Computed values

crystal & case & functional & remark & result \\
\hline
polar Pca2₁ phase of Hf$_{0.5}$Zr$_{0.5}$O$_2$ with 6.25 cat.% Zn and compensating vacancies on 3.12% of O sites & stress-free, one quasi-random Hf15Zr15Zn2O62 cell, uniform polarization reversal with oxygen crossing the cation planes, through Pbcm & r2SCAN+rVV10 & - & transition-state cell volume normalized per cation site 32.84 Å3; calculated band gap (at the transition state) 3.6 eV \\
wurtzite Al$_{0.75}$Sc$_{0.25}$N alloyed with Ga at 16.7% of the cation sites & (0001) film at -3% biaxial strain, one quasi-random Al28Sc12Ga8N48 cell, uniform polarization reversal through the layered hexagonal structure & r2SCAN+rVV10 & - & transition-state cell volume normalized per cation site 20.52 Å3; c/a ratio at the saddle point 1.544; calculated band gap (at the transition state) 2.7 eV \\
wurtzite AlN with Zn on 2.08% of the cation sites and O on 2.08% of the anion sites & stress-free, one quasi-random Al47ZnN47O cell & r2SCAN+rVV10 & - & cell volume normalised by the number of cation sites 20.79 Å3; c/a ratio 1.603; average internal parameter u 0.3813 \\
(La, Nb)-codoped t-ZrO$_2$ (P42/nmc) with dopants on 6.25% and 6.25% of cation sites, respectively & clamped to the polar phase's (001) plane at -2% biaxial strain, in its own lowest orientation, one quasi-random Zr28La2Nb2O64 cell & r2SCAN+rVV10 & - & cell volume normalised by the number of cation sites 33.94 Å3; in-plane film stress, averaged over the two in-plane directions (tensile > 0) -3.4 GPa \\
wurtzite Al0.67Sc0.33N with P on 2.08% of the anion sites & stress-free, one quasi-random Al32Sc16PN47 cell & r2SCAN+rVV10 & - & cell volume normalised by the number of cation sites 23.31 Å3; c/a ratio 1.525; average internal parameter u 0.3967 \\
wurtzite AlN alloyed with Zn and Si at 4.17% and 4.17% of the cation sites, respectively & stress-free, one quasi-random Al44Zn2Si2N48 cell, uniform polarization reversal through the layered hexagonal structure & r2SCAN+rVV10 & - & transition-state cell volume normalized per cation site 19.56 Å3; c/a ratio at the saddle point 1.296; calculated band gap (at the transition state) 3.8 eV \\
polar Pca2₁ phase of ZrO$_2$ with 6.25 cat.% Sc and compensating vacancies on 1.56% of O sites & (111) film at +3% biaxial strain, one quasi-random Zr30Sc2O63 cell, lowest unconstrained path found for polarization reversal in 32 formula units & r2SCAN+rVV10 & the polar phase is strongly distorted & transition-state cell volume normalized per cation site 34.79 Å3; calculated band gap (at the transition state) 4.1 eV \\
HfO$_2$:Ce (Pca2₁, Ce on 9.38% of cation sites) & stress-free, one quasi-random Hf29Ce3O64 cell, uniform polarization reversal through the tetragonal structure & r2SCAN+rVV10 & - & transition-state cell volume normalized per cation site 33.85 Å3; calculated band gap (at the transition state) 2.5 eV \\
Ba:ZrO$_2$ in the antipolar Pbca phase, 3.12 cation% Ba, with compensating V_O on 1.56% of O sites & clamped to the polar phase's (001) plane at +1% biaxial strain, in its own lowest orientation, one quasi-random Zr31BaO63 cell & r2SCAN+rVV10 & - & cell volume normalised by the number of cation sites 34.22 Å3; in-plane film stress, averaged over the two in-plane directions (tensile > 0) 2.1 GPa \\
antipolar Pbca phase of HfO$_2$ & clamped to the polar phase's (011) plane at +2% biaxial strain, in its own lowest orientation & r2SCAN+rVV10 & - & cell volume normalised by the number of cation sites 33.74 Å3; in-plane film stress, averaged over the two in-plane directions (tensile > 0) 9.4 GPa \\
Hf$_{0.5}$Zr$_{0.5}$O$_2$ (monoclinic, P21/c) & clamped to the polar phase's (101) plane at -1% biaxial strain, in its own lowest orientation, one quasi-random Hf16Zr16O64 cell & r2SCAN+rVV10 & the monoclinic phase is strongly distorted & cell volume normalised by the number of cation sites 35.29 Å3; in-plane film stress, averaged over the two in-plane directions (tensile > 0) 1.2 GPa \\
wurtzite AlN alloyed with Ga at 33.3% of the cation sites & stress-free, one quasi-random Al32Ga16N48 cell, uniform polarization reversal through the layered hexagonal structure & r2SCAN+rVV10 & - & transition-state cell volume normalized per cation site 20.28 Å3; c/a ratio at the saddle point 1.310; calculated band gap (at the transition state) 3.1 eV \\
Ce-doped polar orthorhombic (Pca2_1) HfO$_2$ with Ce on 6.25% of cation sites, the dopants filling adjacent cation planes normal to the polar phase's c axis in turn & stress-free, Hf30Ce2O64 cell, uniform polarization reversal with the polar and spacer layers swapping roles & r2SCAN+rVV10 & another path to the same state is lower & transition-state cell volume normalized per cation site 35.67 Å3; calculated band gap (at the transition state) 2.5 eV \\
(Mg, Ta) co-doped layered hexagonal AlN with 33.3% Mg and 16.7% Ta on the cation sites, layers held flat & stress-free, one quasi-random Al24Mg16Ta8N48 cell & r2SCAN+rVV10 & - & cell volume normalised by the number of cation sites 21.81 Å3; c/a ratio 1.229 \\
cation-codoped polar orthorhombic HfO$_2$ containing La (12.5% of cation sites) and Nb (12.5% of cation sites) & stress-free, one quasi-random Hf24La4Nb4O64 cell, lowest unconstrained path found for polarization reversal in 32 formula units & r2SCAN+rVV10 & - & transition-state cell volume normalized per cation site 35.22 Å3; calculated band gap (at the transition state) 3.5 eV \\
wurtzite Al0.67Sc0.33N with La on 8.33% of the cation sites & (0001) film at -2% biaxial strain, one quasi-random Al28Sc16La4N48 cell, uniform polarization reversal through the layered hexagonal structure & r2SCAN+rVV10 & - & transition-state cell volume normalized per cation site 22.03 Å3; c/a ratio at the saddle point 1.465; calculated band gap (at the transition state) 1.6 eV \\
P42/nmc HfO$_2$ containing 3.12 cation% La, 3.12 cation% Sc and compensating vacancies on 1.56% of O sites & stress-free, one quasi-random Hf30LaScO63 cell & r2SCAN+rVV10 & the tetragonal cell is distorted, and is tetragonal only on average & cell volume normalised by the number of cation sites 33.30 Å3 \\
cubic rocksalt (B1) AlN with 25% ytterbium substitution on the cation sublattice & stress-free, one quasi-random Al36Yb12N48 cell & r2SCAN+rVV10 & - & cell volume normalised by the number of cation sites 19.55 Å3 \\
polar Pca2₁ phase of ZrO$_2$ with 6.25 cat.% Gd and compensating vacancies on 1.56% of O sites & (001) film at +2% biaxial strain, one quasi-random Zr30Gd2O63 cell & r2SCAN+rVV10 & - & cell volume normalised by the number of cation sites 35.36 Å3; mean polar shift of the anions from ideal fluorite positions 0.244 Å; in-plane film stress, averaged over the two in-plane directions (tensile > 0) 7.7 GPa \\
wurtzite AlN with Sc on 16.7% of the cation sites, with the dopants filling adjacent basal planes in turn & stress-free, Al40Sc8N48 cell, uniform polarization reversal through the layered hexagonal structure & r2SCAN+rVV10 & - & transition-state cell volume normalized per cation site 20.92 Å3; c/a ratio at the saddle point 1.304; calculated band gap (at the transition state) 3.2 eV \\
ZrO$_2$:Ge (Pca2₁, Ge on 6.25% of cation sites) & clamped to the polar phase's (001) plane at -3% biaxial strain, in its own lowest orientation, one quasi-random Zr30Ge2O64 cell & r2SCAN+rVV10 & - & cell volume normalised by the number of cation sites 33.55 Å3; in-plane film stress, averaged over the two in-plane directions (tensile > 0) -3.1 GPa \\
tetragonal (P42/nmc) HfO2 with Y on 12.5% of the cation sites, Ti on 6.25% of the cation sites and compensating vacancies on 3.12% of the O sites & stress-free, one quasi-random Hf26Y4Ti2O62 cell & r2SCAN+rVV10 & the tetragonal cell is distorted, and is tetragonal only on average & cell volume normalised by the number of cation sites 33.17 Å3 \\
ZrO$_2$:C (Pca2₁, C on 3.12% of cation sites) & stress-free, one quasi-random Zr31CO64 cell, lowest unconstrained path found for polarization reversal in 32 formula units & r2SCAN+rVV10 & - & transition-state cell volume normalized per cation site 34.39 Å3; calculated band gap (at the transition state) 4.4 eV \\
Cd-doped tetragonal (P42/nmc) ZrO$_2$ with Cd on 6.25% of cation sites and compensating vacancies on 3.12% of O sites & stress-free, one quasi-random Zr30Cd2O62 cell & r2SCAN+rVV10 & - & cell volume normalised by the number of cation sites 33.65 Å3 \\